Relaxed structures from a DFT study of these cases:
- tetrakis(tert-butoxo)hafnium adsorbed on TiN(111), with a full layer of NH in the places of the next N
- the reaction N-H* + Hf(OtBu)4 → N-Hf(OtBu)3* + tBuOH (Hf(OtBu)4 = tetrakis(tert-butoxo)hafnium) on TiN(111), with a full layer of NH in the places of the next N

They can include metastable forms and reference structures, such as a clean host or a free molecule. Learned potentials proposed many of the starting structures, and made any amorphous part.

A slab (C16H55HfN76O23Ti76), relaxed in r2SCAN+rVV10 with the first 76 atoms held:
247
Lattice="13.0203 0 0 -6.5102 11.2759 0 0 0 32.5" pbc="T T F"
O 1.713 0.198 6
O 6.853 0.791 6
O 11.992 1.385 6
O 4.112 1.978 6
O 9.251 2.572 6
O 1.37 3.165 6
O 6.51 3.759 6
O -1.371 4.352 6
O 3.769 4.946 6
O 8.909 5.539 6
O 1.028 6.132 6
O 6.168 6.726 6
O -1.713 7.32 6
O 3.426 7.913 6
O -4.454 8.506 6
O 0.685 9.1 6
O 5.825 9.693 6
O -2.056 10.287 6
O 3.084 10.88 6
Ti 3.426 0.396 6.95
Ti 8.566 0.989 6.95
Ti 0.685 1.583 6.95
Ti 5.825 2.176 6.95
Ti 10.964 2.77 6.95
Ti 3.084 3.363 6.95
Ti 8.223 3.956 6.95
Ti 0.343 4.55 6.95
Ti 5.482 5.143 6.95
Ti -2.398 5.737 6.95
Ti 2.741 6.33 6.95
Ti 7.881 6.924 6.95
Ti 0 7.517 6.95
Ti 5.14 8.111 6.95
Ti -2.741 8.704 6.95
Ti 2.398 9.298 6.95
Ti -5.482 9.891 6.95
Ti -0.343 10.485 6.95
Ti 4.797 11.078 6.95
N 0 0 8.17
N 5.14 0.594 8.17
N 10.279 1.187 8.17
N 2.398 1.78 8.17
N 7.538 2.374 8.17
N -0.343 2.967 8.17
N 4.797 3.561 8.17
N 9.936 4.154 8.17
N 2.056 4.748 8.17
N 7.195 5.341 8.17
N -0.685 5.935 8.17
N 4.454 6.528 8.17
N -3.426 7.122 8.17
N 1.713 7.715 8.17
N 6.853 8.309 8.17
N -1.028 8.902 8.17
N 4.112 9.496 8.17
N -3.769 10.089 8.17
N 1.371 10.682 8.17
Ti 1.713 0.198 9.389
Ti 6.853 0.791 9.389
Ti 11.992 1.385 9.389
Ti 4.112 1.978 9.389
Ti 9.251 2.572 9.389
Ti 1.37 3.165 9.389
Ti 6.51 3.759 9.389
Ti -1.371 4.352 9.389
Ti 3.769 4.946 9.389
Ti 8.909 5.539 9.389
Ti 1.028 6.132 9.389
Ti 6.168 6.726 9.389
Ti -1.713 7.32 9.389
Ti 3.426 7.913 9.389
Ti -4.454 8.506 9.389
Ti 0.685 9.1 9.389
Ti 5.825 9.693 9.389
Ti -2.056 10.287 9.389
Ti 3.084 10.88 9.389
N 3.426 0.395 10.609
N 8.566 0.987 10.61
N 0.685 1.583 10.61
N 5.824 2.175 10.608
N 10.965 2.769 10.609
N 3.083 3.363 10.61
N 8.224 3.956 10.608
N 0.343 4.549 10.61
N 5.482 5.144 10.608
N -2.398 5.736 10.61
N 2.741 6.33 10.611
N 7.882 6.923 10.61
N 0 7.517 10.611
N 5.14 8.11 10.609
N -2.741 8.703 10.61
N 2.399 9.298 10.61
N -5.481 9.89 10.61
N -0.343 10.483 10.611
N 4.796 11.077 10.61
Ti 5.14 0.592 11.831
Ti 10.277 1.184 11.83
Ti 2.399 1.782 11.831
Ti 7.539 2.373 11.828
Ti -0.343 2.968 11.838
Ti 4.798 3.559 11.827
Ti 9.937 4.153 11.831
Ti 2.056 4.748 11.834
Ti 7.195 5.34 11.828
Ti -0.684 5.931 11.832
Ti 4.455 6.527 11.831
Ti -3.424 7.12 11.834
Ti 1.716 7.715 11.832
Ti 6.856 8.306 11.831
Ti -1.029 8.902 11.833
Ti 4.111 9.493 11.837
Ti -3.767 10.088 11.838
Ti 1.371 10.68 11.834
Ti -6.51 11.274 11.825
N 1.712 0.199 13.047
N 6.853 0.79 13.048
N 11.992 1.383 13.047
N 4.11 1.98 13.048
N 9.25 2.569 13.048
N 6.51 3.758 13.045
N 3.769 4.945 13.048
N 8.909 5.538 13.048
N 6.17 6.726 13.048
N 5.827 9.693 13.047
N 1.372 3.167 13.055
N -1.368 4.352 13.056
N 1.029 6.13 13.051
N -1.715 7.319 13.052
N 3.425 7.914 13.056
N -4.452 8.502 13.055
N 0.687 9.101 13.052
N -2.056 10.284 13.056
N 3.08 10.88 13.054
Ti 3.429 0.395 14.281
Ti 8.565 0.987 14.287
Ti 0.691 1.577 14.278
Ti 5.826 2.179 14.272
Ti 10.963 2.77 14.28
Ti 3.084 3.364 14.286
Ti 8.221 3.955 14.273
Ti 0.346 4.547 14.301
Ti 5.485 5.14 14.273
Ti -2.39 5.729 14.283
Ti 2.744 6.339 14.284
Ti 7.883 6.922 14.288
Ti 0.001 7.516 14.269
Ti 5.14 8.107 14.28
Ti -2.743 8.701 14.303
Ti 2.398 9.3 14.302
Ti -5.489 9.888 14.276
Ti -0.352 10.481 14.284
Ti 4.799 11.084 14.276
N 5.141 0.599 15.348
N -0.344 2.96 15.348
N 9.931 4.152 15.348
N 4.459 6.523 15.349
N 4.119 9.498 15.346
N -3.775 10.092 15.347
N 10.281 1.188 15.357
N 2.4 1.777 15.357
N 7.536 2.374 15.352
N 4.799 3.561 15.354
N 2.061 4.751 15.358
N 7.196 5.339 15.353
N -0.682 5.937 15.36
N -3.424 7.114 15.36
N 1.71 7.715 15.361
N 6.85 8.308 15.356
N -1.026 8.897 15.361
N 1.365 10.684 15.359
N -6.51 11.275 15.356
H 5.157 0.663 16.359
H 10.273 1.188 16.371
H 2.403 1.786 16.372
H 7.526 2.378 16.367
H -0.369 2.89 16.358
H 4.802 3.566 16.368
H 9.87 4.135 16.36
H 2.116 4.825 16.368
H 7.19 5.333 16.368
H -0.642 5.995 16.374
H 4.5 6.482 16.36
H -3.38 7.018 16.369
H 1.646 7.721 16.375
H 6.856 8.301 16.371
H -0.998 8.841 16.375
H 4.194 9.52 16.355
H -3.832 10.142 16.356
H 1.272 10.689 16.369
H 6.51 11.272 16.371
H -1.47 4.396 17.549
H 3.494 7.873 17.542
H -2.034 10.377 17.529
H 0.969 3.819 17.674
H -3.712 8.5 17.69
H 2.753 10.281 17.672
H 3.449 0.104 18.568
H 11.143 3.052 18.631
C -1.589 4.106 18.595
C 3.819 7.933 18.582
H 4.869 8.241 18.599
C -2.255 10.641 18.564
C 0.857 3.554 18.727
C -3.888 8.745 18.739
C 3.034 10.313 18.726
H 0.666 2.479 18.791
H -4.745 9.423 18.793
H 4.054 10.702 18.796
H -2.393 4.704 19.033
H 3.741 6.938 19.028
H -1.365 11.097 19.006
H 1.794 3.772 19.245
O 1.597 8.481 19.238
H 2.364 11.001 19.246
O 0.026 5.727 19.255
H -4.137 7.827 19.276
O -1.577 8.466 19.255
C 2.94 8.92 19.343
C -2.646 9.391 19.345
C -0.286 4.348 19.352
Hf 0.017 7.561 19.866
C -0.443 3.984 20.825
C 3.328 8.965 20.817
C -2.882 9.725 20.815
H -0.689 2.927 20.943
H 4.363 9.294 20.939
H -3.687 10.455 20.926
H -1.241 4.578 21.277
H 3.226 7.973 21.265
H -1.974 10.144 21.255
H 0.486 4.187 21.362
H -3.15 8.823 21.367
H 2.678 9.656 21.356
O 0.019 7.566 21.774
C 0.012 7.567 23.189
H 0.956 5.629 23.304
H -1.528 6.056 23.287
H 2.09 6.991 23.308
H -2.139 7.72 23.291
H 1.218 9.354 23.306
H -0.529 9.655 23.291
C 1.123 6.641 23.674
C -1.349 7.065 23.661
C 0.253 8.995 23.668
H 1.156 6.612 24.765
H -1.399 7.043 24.752
H 0.252 9.044 24.759

A slab (C16H55HfN76O23Ti76), relaxed in r2SCAN+rVV10 with the first 76 atoms held:
247
Lattice="13.0203 0 0 -6.5102 11.2759 0 0 0 32.5" pbc="T T F"
O 1.713 0.198 6
O 6.853 0.791 6
O 11.992 1.385 6
O 4.112 1.978 6
O 9.251 2.572 6
O 1.37 3.165 6
O 6.51 3.759 6
O -1.371 4.352 6
O 3.769 4.946 6
O 8.909 5.539 6
O 1.028 6.132 6
O 6.168 6.726 6
O -1.713 7.32 6
O 3.426 7.913 6
O -4.454 8.506 6
O 0.685 9.1 6
O 5.825 9.693 6
O -2.056 10.287 6
O 3.084 10.88 6
Ti 3.426 0.396 6.95
Ti 8.566 0.989 6.95
Ti 0.685 1.583 6.95
Ti 5.825 2.176 6.95
Ti 10.964 2.77 6.95
Ti 3.084 3.363 6.95
Ti 8.223 3.956 6.95
Ti 0.343 4.55 6.95
Ti 5.482 5.143 6.95
Ti -2.398 5.737 6.95
Ti 2.741 6.33 6.95
Ti 7.881 6.924 6.95
Ti 0 7.517 6.95
Ti 5.14 8.111 6.95
Ti -2.741 8.704 6.95
Ti 2.398 9.298 6.95
Ti -5.482 9.891 6.95
Ti -0.343 10.485 6.95
Ti 4.797 11.078 6.95
N 0 0 8.17
N 5.14 0.594 8.17
N 10.279 1.187 8.17
N 2.398 1.78 8.17
N 7.538 2.374 8.17
N -0.343 2.967 8.17
N 4.797 3.561 8.17
N 9.936 4.154 8.17
N 2.056 4.748 8.17
N 7.195 5.341 8.17
N -0.685 5.935 8.17
N 4.454 6.528 8.17
N -3.426 7.122 8.17
N 1.713 7.715 8.17
N 6.853 8.309 8.17
N -1.028 8.902 8.17
N 4.112 9.496 8.17
N -3.769 10.089 8.17
N 1.371 10.682 8.17
Ti 1.713 0.198 9.389
Ti 6.853 0.791 9.389
Ti 11.992 1.385 9.389
Ti 4.112 1.978 9.389
Ti 9.251 2.572 9.389
Ti 1.37 3.165 9.389
Ti 6.51 3.759 9.389
Ti -1.371 4.352 9.389
Ti 3.769 4.946 9.389
Ti 8.909 5.539 9.389
Ti 1.028 6.132 9.389
Ti 6.168 6.726 9.389
Ti -1.713 7.32 9.389
Ti 3.426 7.913 9.389
Ti -4.454 8.506 9.389
Ti 0.685 9.1 9.389
Ti 5.825 9.693 9.389
Ti -2.056 10.287 9.389
Ti 3.084 10.88 9.389
N 3.426 0.395 10.61
N 8.566 0.989 10.61
N 0.685 1.582 10.61
N 5.825 2.175 10.61
N 10.966 2.769 10.61
N 3.084 3.362 10.611
N 8.223 3.955 10.609
N 0.343 4.549 10.61
N 5.482 5.142 10.61
N -2.398 5.736 10.608
N 2.742 6.33 10.61
N 7.88 6.923 10.608
N 0.002 7.517 10.609
N 5.139 8.109 10.61
N -2.741 8.705 10.608
N 2.398 9.296 10.61
N -5.483 9.892 10.609
N -0.343 10.485 10.61
N 4.798 11.077 10.61
Ti 0.003 0 11.837
Ti 5.14 0.593 11.834
Ti 10.281 1.185 11.831
Ti 2.398 1.778 11.832
Ti 7.536 2.373 11.837
Ti -0.341 2.965 11.834
Ti 4.8 3.558 11.832
Ti 9.938 4.152 11.826
Ti 2.057 4.749 11.831
Ti 7.197 5.339 11.832
Ti -0.685 5.934 11.831
Ti 4.455 6.526 11.834
Ti -3.426 7.12 11.827
Ti 1.715 7.71 11.837
Ti 6.853 8.307 11.826
Ti -1.027 8.902 11.826
Ti 4.112 9.494 11.831
Ti -3.769 10.087 11.832
Ti 1.371 10.682 11.831
N 9.254 2.573 13.049
N -1.37 4.35 13.048
N 8.909 5.537 13.046
N 6.167 6.726 13.049
N -1.712 7.32 13.045
N -4.456 8.505 13.046
N 0.683 9.101 13.049
N 5.825 9.689 13.049
N -2.055 10.287 13.048
N 3.084 10.879 13.048
N 1.713 0.199 13.056
N 6.85 0.791 13.055
N 11.994 1.387 13.055
N 4.113 1.976 13.051
N 1.369 3.164 13.051
N 6.509 3.756 13.056
N 3.77 4.947 13.051
N 1.031 6.132 13.055
N 3.428 7.91 13.055
Ti 3.418 0.395 14.285
Ti 8.567 0.984 14.276
Ti 0.684 1.582 14.301
Ti 5.825 2.173 14.301
Ti 10.966 2.769 14.288
Ti 3.084 3.362 14.266
Ti 8.225 3.957 14.281
Ti 0.348 4.557 14.283
Ti 5.487 5.134 14.284
Ti -2.403 5.734 14.271
Ti 2.744 6.331 14.301
Ti 7.883 6.928 14.274
Ti -0.002 7.517 14.28
Ti 5.14 8.109 14.288
Ti -2.736 8.699 14.272
Ti 2.403 9.299 14.276
Ti -5.481 9.888 14.281
Ti -0.342 10.485 14.288
Ti 4.793 11.079 14.276
N 7.545 2.372 15.348
N 7.2 5.346 15.347
N -0.691 5.934 15.346
N -3.425 7.121 15.349
N 1.711 7.721 15.348
N -3.765 10.082 15.346
N 6.506 11.269 15.348
N 5.135 0.59 15.359
N 10.277 1.186 15.355
N 2.4 1.784 15.36
N -0.342 2.973 15.359
N 4.793 3.559 15.36
N 9.936 4.155 15.357
N 2.059 4.744 15.361
N 4.46 6.524 15.359
N 6.855 8.308 15.358
N -1.029 8.9 15.357
N 4.113 9.497 15.355
N 1.373 10.68 15.355
H 5.048 0.567 16.37
H 10.28 1.181 16.37
H 2.413 1.853 16.374
H 7.618 2.364 16.358
H -0.317 3.061 16.369
H 4.722 3.537 16.373
H 9.938 4.162 16.372
H 2.106 4.7 16.374
H 7.228 5.399 16.358
H -0.752 5.933 16.358
H 4.526 6.461 16.369
H -3.417 7.117 16.364
H 1.676 7.788 16.358
H 6.861 8.305 16.373
H -1.041 8.9 16.372
H 4.105 9.492 16.37
H -3.737 10.023 16.357
H 1.372 10.687 16.37
H 6.458 11.211 16.357
H 1.76 0.154 17.497
H 6.508 3.812 17.501
H 0.931 6.128 17.539
H 6.362 1.309 17.74
H -0.339 1.532 17.725
H 3.202 7.198 17.702
C 6.83 3.887 18.541
H -5.43 10.177 18.549
C -4.858 11.109 18.534
H 7.923 3.864 18.566
C 0.738 6.398 18.578
H 0.245 7.375 18.596
H 11.953 0.338 18.812
C -0.426 1.222 18.768
H 7.755 1.281 18.834
C 6.668 1.393 18.785
C 3.018 7.435 18.752
H 2.611 8.448 18.809
H 6.492 4.847 18.941
H -3.863 10.915 18.943
H 0.06 5.658 19.011
H 6.208 0.579 19.35
C 0.955 0.921 19.344
H -0.902 2.027 19.333
O 1.737 2.1 19.258
O 4.822 2.829 19.26
O 2.638 5.138 19.265
H 3.971 7.413 19.286
C 6.234 2.742 19.353
C 2.049 6.424 19.358
Hf 3.068 3.357 19.876
C 0.846 0.513 20.81
C 6.637 2.857 20.82
C 1.796 6.741 20.828
H 7.721 2.785 20.935
H 1.351 7.731 20.943
H -6.269 10.885 20.921
H 1.84 0.315 21.218
H 6.309 3.817 21.225
H 1.114 6.003 21.258
H 0.386 1.314 21.392
H 6.171 2.06 21.403
H 2.733 6.712 21.387
O 3.076 3.355 21.785
C 3.067 3.349 23.2
H 2.758 1.214 23.313
H 4.461 1.703 23.294
H 0.945 2.96 23.279
H 5.067 4.149 23.338
H 1.37 4.68 23.315
H 3.791 5.379 23.308
C 3.47 1.956 23.675
C 1.656 3.689 23.67
C 4.064 4.394 23.689
H 3.496 1.91 24.765
H 1.597 3.682 24.761
H 4.079 4.435 24.78

A slab (C16H55HfN76O23Ti76), relaxed in r2SCAN+rVV10 with the first 76 atoms held:
247
Lattice="13.0203 0 0 -6.5102 11.2759 0 0 0 32.5" pbc="T T F"
O 1.713 0.198 6
O 6.853 0.791 6
O 11.992 1.385 6
O 4.112 1.978 6
O 9.251 2.572 6
O 1.37 3.165 6
O 6.51 3.759 6
O -1.371 4.352 6
O 3.769 4.946 6
O 8.909 5.539 6
O 1.028 6.132 6
O 6.168 6.726 6
O -1.713 7.32 6
O 3.426 7.913 6
O -4.454 8.506 6
O 0.685 9.1 6
O 5.825 9.693 6
O -2.056 10.287 6
O 3.084 10.88 6
Ti 3.426 0.396 6.95
Ti 8.566 0.989 6.95
Ti 0.685 1.583 6.95
Ti 5.825 2.176 6.95
Ti 10.964 2.77 6.95
Ti 3.084 3.363 6.95
Ti 8.223 3.956 6.95
Ti 0.343 4.55 6.95
Ti 5.482 5.143 6.95
Ti -2.398 5.737 6.95
Ti 2.741 6.33 6.95
Ti 7.881 6.924 6.95
Ti 0 7.517 6.95
Ti 5.14 8.111 6.95
Ti -2.741 8.704 6.95
Ti 2.398 9.298 6.95
Ti -5.482 9.891 6.95
Ti -0.343 10.485 6.95
Ti 4.797 11.078 6.95
N 0 0 8.17
N 5.14 0.594 8.17
N 10.279 1.187 8.17
N 2.398 1.78 8.17
N 7.538 2.374 8.17
N -0.343 2.967 8.17
N 4.797 3.561 8.17
N 9.936 4.154 8.17
N 2.056 4.748 8.17
N 7.195 5.341 8.17
N -0.685 5.935 8.17
N 4.454 6.528 8.17
N -3.426 7.122 8.17
N 1.713 7.715 8.17
N 6.853 8.309 8.17
N -1.028 8.902 8.17
N 4.112 9.496 8.17
N -3.769 10.089 8.17
N 1.371 10.682 8.17
Ti 1.713 0.198 9.389
Ti 6.853 0.791 9.389
Ti 11.992 1.385 9.389
Ti 4.112 1.978 9.389
Ti 9.251 2.572 9.389
Ti 1.37 3.165 9.389
Ti 6.51 3.759 9.389
Ti -1.371 4.352 9.389
Ti 3.769 4.946 9.389
Ti 8.909 5.539 9.389
Ti 1.028 6.132 9.389
Ti 6.168 6.726 9.389
Ti -1.713 7.32 9.389
Ti 3.426 7.913 9.389
Ti -4.454 8.506 9.389
Ti 0.685 9.1 9.389
Ti 5.825 9.693 9.389
Ti -2.056 10.287 9.389
Ti 3.084 10.88 9.389
N 3.427 0.396 10.611
N 8.566 0.989 10.61
N 0.685 1.582 10.609
N 5.825 2.175 10.611
N 10.965 2.77 10.61
N 3.084 3.363 10.61
N 8.223 3.956 10.609
N 0.343 4.549 10.61
N 5.483 5.143 10.61
N -2.398 5.736 10.611
N 2.741 6.33 10.609
N 7.881 6.923 10.609
N 0 7.517 10.609
N 5.14 8.11 10.611
N -2.741 8.703 10.609
N 2.399 9.297 10.61
N -5.483 9.891 10.611
N -0.342 10.484 10.609
N 4.796 11.077 10.608
Ti 5.141 0.593 11.834
Ti 10.28 1.187 11.832
Ti 2.398 1.779 11.834
Ti 7.539 2.375 11.834
Ti -0.341 2.966 11.833
Ti 4.799 3.559 11.831
Ti 9.937 4.151 11.83
Ti 2.056 4.747 11.832
Ti 7.197 5.34 11.833
Ti -0.683 5.934 11.833
Ti 4.455 6.527 11.831
Ti -3.424 7.12 11.831
Ti 1.714 7.713 11.833
Ti 6.853 8.307 11.834
Ti -1.029 8.902 11.831
Ti 4.112 9.495 11.833
Ti -3.768 10.086 11.831
Ti 1.371 10.682 11.83
Ti 6.51 11.274 11.83
N 1.713 0.196 13.049
N 3.769 4.945 13.049
N 8.91 5.538 13.049
N -1.713 7.319 13.05
N 0.685 9.1 13.049
N 3.083 10.88 13.05
N 6.853 0.792 13.051
N 11.993 1.384 13.05
N 4.114 1.978 13.051
N 9.252 2.571 13.05
N 1.37 3.166 13.052
N 6.509 3.757 13.052
N -1.37 4.351 13.05
N 1.027 6.131 13.052
N 6.167 6.726 13.052
N 3.428 7.913 13.051
N -4.454 8.506 13.05
N 5.825 9.693 13.051
N -2.056 10.286 13.05
Ti 3.43 0.392 14.281
Ti 8.568 0.987 14.281
Ti 0.684 1.582 14.282
Ti 5.825 2.176 14.292
Ti 10.964 2.768 14.281
Ti 3.084 3.359 14.281
Ti 8.226 3.953 14.281
Ti 0.345 4.548 14.292
Ti 5.485 5.144 14.281
Ti -2.4 5.735 14.282
Ti 2.74 6.332 14.281
Ti 7.882 6.926 14.283
Ti -0.003 7.514 14.282
Ti 5.14 8.11 14.29
Ti -2.74 8.703 14.28
Ti 2.4 9.299 14.282
Ti -5.481 9.893 14.283
Ti -0.34 10.483 14.282
Ti 4.798 11.077 14.282
N 2.399 1.778 15.341
N 7.198 5.341 15.341
N 1.712 7.716 15.341
N 0.001 0 15.357
N 5.141 0.591 15.356
N 10.28 1.186 15.355
N 7.54 2.372 15.356
N -0.344 2.966 15.356
N 4.796 3.563 15.359
N 9.936 4.153 15.356
N 2.059 4.747 15.358
N -0.687 5.934 15.356
N 4.453 6.525 15.358
N -3.428 7.121 15.356
N 6.855 8.309 15.356
N -1.027 8.9 15.356
N 4.112 9.496 15.356
N -3.768 10.089 15.356
N 1.371 10.68 15.357
H 5.144 0.583 16.37
H 10.279 1.185 16.369
H 2.385 1.747 16.352
H 7.55 2.372 16.37
H -0.355 2.96 16.371
H 4.774 3.592 16.373
H 9.953 4.146 16.371
H 2.098 4.751 16.372
H 7.233 5.342 16.351
H -0.697 5.935 16.37
H 4.438 6.492 16.372
H -3.415 7.126 16.37
H 1.688 7.743 16.352
H 6.858 8.315 16.37
H -1.038 8.91 16.37
H 4.111 9.507 16.37
H -3.771 10.076 16.371
H 1.366 10.7 16.371
H 6.496 11.268 16.371
H 1.209 6.24 17.848
H 3.26 7.767 17.841
H 3.94 2.073 17.855
H 1.606 3.109 17.856
H 6.479 3.973 17.863
H 6.164 6.509 17.854
H 3.261 0.479 18.22
H 0.878 1.538 18.223
H 8.205 4.166 18.21
H 7.883 6.752 18.205
H 0.158 7.611 18.235
H 2.248 9.168 18.229
C 3.626 1.409 18.665
C 1.325 2.432 18.666
C 7.213 4.087 18.664
C 6.901 6.585 18.657
C 0.794 6.833 18.666
C 2.814 8.337 18.66
H 4.498 1.182 19.283
H 0.574 2.928 19.285
H 7.185 3.19 19.287
H 0.175 6.179 19.286
H 6.649 7.45 19.275
H 3.62 8.744 19.275
C 2.547 2.079 19.512
C 6.889 5.317 19.508
C 1.917 7.436 19.506
O 3.08 3.276 20.031
O 5.593 5.156 20.036
O 2.706 6.379 20.005
H 1.734 0.238 20.326
H 8.892 5.573 20.308
H 0.722 9.038 20.353
C 2.149 1.184 20.682
Hf 3.791 4.942 20.659
C 7.87 5.443 20.671
C 1.345 8.208 20.692
H 3.021 0.971 21.304
H 1.399 1.684 21.297
H 7.831 4.547 21.292
H 7.608 6.304 21.289
H 0.739 7.546 21.313
H 2.156 8.608 21.304
O 3.775 4.958 22.575
H 1.451 5.222 23.801
H 2.628 2.997 23.899
H 2.381 6.723 23.934
C 3.584 4.931 23.972
H 4.379 2.931 24.151
C 2.303 5.695 24.294
H 4.875 6.631 24.29
C 3.467 3.473 24.409
H 5.703 5.067 24.355
C 4.789 5.597 24.628
H 2.115 5.715 25.369
H 3.309 3.397 25.486
H 4.696 5.593 25.716

A slab (C16H55HfN76O23Ti76), relaxed in r2SCAN+rVV10 with the first 76 atoms held:
247
Lattice="13.0203 0 0 -6.5102 11.2759 0 0 0 32.5" pbc="T T F"
O 1.713 0.198 6
O 6.853 0.791 6
O 11.992 1.385 6
O 4.112 1.978 6
O 9.251 2.572 6
O 1.37 3.165 6
O 6.51 3.759 6
O -1.371 4.352 6
O 3.769 4.946 6
O 8.909 5.539 6
O 1.028 6.132 6
O 6.168 6.726 6
O -1.713 7.32 6
O 3.426 7.913 6
O -4.454 8.506 6
O 0.685 9.1 6
O 5.825 9.693 6
O -2.056 10.287 6
O 3.084 10.88 6
Ti 3.426 0.396 6.95
Ti 8.566 0.989 6.95
Ti 0.685 1.583 6.95
Ti 5.825 2.176 6.95
Ti 10.964 2.77 6.95
Ti 3.084 3.363 6.95
Ti 8.223 3.956 6.95
Ti 0.343 4.55 6.95
Ti 5.482 5.143 6.95
Ti -2.398 5.737 6.95
Ti 2.741 6.33 6.95
Ti 7.881 6.924 6.95
Ti 0 7.517 6.95
Ti 5.14 8.111 6.95
Ti -2.741 8.704 6.95
Ti 2.398 9.298 6.95
Ti -5.482 9.891 6.95
Ti -0.343 10.485 6.95
Ti 4.797 11.078 6.95
N 0 0 8.17
N 5.14 0.594 8.17
N 10.279 1.187 8.17
N 2.398 1.78 8.17
N 7.538 2.374 8.17
N -0.343 2.967 8.17
N 4.797 3.561 8.17
N 9.936 4.154 8.17
N 2.056 4.748 8.17
N 7.195 5.341 8.17
N -0.685 5.935 8.17
N 4.454 6.528 8.17
N -3.426 7.122 8.17
N 1.713 7.715 8.17
N 6.853 8.309 8.17
N -1.028 8.902 8.17
N 4.112 9.496 8.17
N -3.769 10.089 8.17
N 1.371 10.682 8.17
Ti 1.713 0.198 9.389
Ti 6.853 0.791 9.389
Ti 11.992 1.385 9.389
Ti 4.112 1.978 9.389
Ti 9.251 2.572 9.389
Ti 1.37 3.165 9.389
Ti 6.51 3.759 9.389
Ti -1.371 4.352 9.389
Ti 3.769 4.946 9.389
Ti 8.909 5.539 9.389
Ti 1.028 6.132 9.389
Ti 6.168 6.726 9.389
Ti -1.713 7.32 9.389
Ti 3.426 7.913 9.389
Ti -4.454 8.506 9.389
Ti 0.685 9.1 9.389
Ti 5.825 9.693 9.389
Ti -2.056 10.287 9.389
Ti 3.084 10.88 9.389
N 3.426 0.395 10.61
N 8.566 0.988 10.608
N 0.686 1.582 10.61
N 5.824 2.175 10.609
N 10.965 2.77 10.609
N 3.084 3.362 10.61
N 8.224 3.957 10.609
N 0.343 4.549 10.611
N 5.482 5.143 10.609
N -2.398 5.737 10.611
N 2.741 6.33 10.61
N 7.882 6.924 10.61
N 0 7.516 10.611
N 5.14 8.11 10.609
N -2.741 8.703 10.611
N 2.399 9.297 10.61
N -5.482 9.89 10.611
N -0.342 10.483 10.609
N 4.797 11.076 10.61
Ti 5.14 0.592 11.829
Ti 10.28 1.186 11.827
Ti 2.398 1.781 11.838
Ti 7.539 2.372 11.828
Ti -0.343 2.966 11.834
Ti 4.798 3.559 11.83
Ti 9.936 4.154 11.831
Ti 2.057 4.744 11.83
Ti 7.196 5.341 11.827
Ti -0.685 5.933 11.836
Ti 4.456 6.528 11.832
Ti -3.423 7.12 11.837
Ti 1.715 7.714 11.832
Ti 6.854 8.307 11.833
Ti -1.027 8.9 11.835
Ti 4.112 9.492 11.835
Ti -3.769 10.087 11.832
Ti 1.373 10.681 11.831
Ti -6.509 11.274 11.829
N 6.854 0.792 13.047
N 11.993 1.383 13.047
N 9.25 2.57 13.046
N 6.511 3.758 13.045
N 3.768 4.942 13.047
N 1.028 6.131 13.049
N 6.168 6.727 13.05
N -2.057 10.286 13.05
N 3.082 10.879 13.049
N 1.711 0.195 13.052
N 4.113 1.979 13.052
N 1.372 3.165 13.056
N -1.371 4.354 13.053
N 8.911 5.539 13.051
N -1.713 7.317 13.058
N 3.427 7.913 13.054
N -4.453 8.507 13.053
N 0.688 9.098 13.051
N 5.826 9.691 13.051
Ti 3.432 0.391 14.28
Ti 8.567 0.99 14.281
Ti 0.686 1.58 14.285
Ti 5.825 2.175 14.28
Ti 10.961 2.769 14.273
Ti 3.087 3.363 14.296
Ti 8.221 3.957 14.276
Ti 0.349 4.543 14.287
Ti 5.484 5.145 14.269
Ti -2.392 5.734 14.302
Ti 2.742 6.332 14.273
Ti 7.878 6.921 14.28
Ti -0.002 7.518 14.285
Ti 5.137 8.108 14.293
Ti -2.74 8.702 14.291
Ti 2.395 9.294 14.295
Ti -5.482 9.891 14.289
Ti -0.34 10.487 14.272
Ti 4.797 11.081 14.271
N 2.4 1.775 15.347
N -0.348 2.964 15.349
N 4.114 9.5 15.347
N 13.018 0.001 15.358
N 5.142 0.592 15.353
N 10.28 1.186 15.352
N 7.538 2.375 15.354
N 4.802 3.564 15.351
N 9.934 4.149 15.352
N 2.058 4.749 15.363
N 7.194 5.338 15.351
N -0.678 5.932 15.362
N 4.454 6.522 15.351
N -3.431 7.119 15.356
N 1.712 7.71 15.359
N 6.852 8.307 15.359
N -1.026 8.906 15.351
N -3.767 10.089 15.361
N 1.369 10.685 15.354
H 12.998 0.001 16.372
H 5.151 0.6 16.368
H 10.277 1.181 16.366
H 2.401 1.73 16.358
H 7.542 2.387 16.369
H -0.418 2.949 16.36
H 4.878 3.604 16.361
H 9.89 4.121 16.364
H 2.086 4.786 16.377
H 7.18 5.341 16.366
H -0.577 5.925 16.371
H 4.416 6.455 16.363
H -3.461 7.118 16.369
H 1.704 7.646 16.373
H 6.856 8.3 16.374
H -0.99 8.966 16.362
H 4.143 9.56 16.357
H -3.76 10.088 16.376
H 1.348 10.713 16.368
H -1.614 7.391 17.59
H 2.477 9.229 17.61
H 3.608 2.933 17.745
H 1.123 3.014 17.679
H 4.739 8.045 17.674
H -1.8 4.875 17.819
H 1.007 1.399 18.395
H 3.608 1.326 18.487
C 1.076 2.466 18.622
C -1.906 7.519 18.634
C 2.652 9.551 18.638
H 3.154 10.522 18.615
C 3.579 2.399 18.696
H -2.981 7.713 18.67
C 4.856 8.346 18.716
H 5.421 9.282 18.742
C -2.189 5.032 18.828
H 9.745 5.135 18.769
H -1.385 8.391 19.039
H 1.683 9.673 19.13
H 0.172 2.77 19.157
H 5.431 7.577 19.235
H 4.464 2.667 19.277
O 2.814 7.269 19.311
H -1.956 4.153 19.432
O -0.143 6.107 19.396
C -1.55 6.275 19.441
C 3.49 8.513 19.379
C 2.313 2.778 19.457
O 2.348 4.173 19.693
Hf 1.649 5.927 20.079
H 2.242 0.977 20.661
C 2.259 2.06 20.802
C 3.653 8.907 20.844
C -1.972 6.438 20.897
H 4.159 9.869 20.937
H -3.053 6.574 20.979
H -1.477 7.306 21.338
H 2.676 8.981 21.326
H 3.134 2.319 21.4
H 1.361 2.354 21.351
H 4.238 8.152 21.374
H -1.689 5.553 21.472
O 1.577 6.169 21.977
H 2.67 4.081 23.17
H 3.781 5.458 23.243
H 0.185 4.451 23.416
C 1.695 5.995 23.378
C 2.856 5.044 23.649
H 2.893 7.776 23.629
H -0.442 6.087 23.679
H 1.148 8.049 23.755
C 0.386 5.41 23.897
C 1.957 7.36 24.005
H 2.988 4.882 24.72
H 0.432 5.253 24.977
H 2.024 7.281 25.092
